orthorhombic digallium trisulfide [#44], at 2 GPa / GW (G0W0@PBE) / calculated smallest direct gap 3.002 eV [lab value: Ga2S3 (Cc) at ambient pressure: band gap 3.4 eV]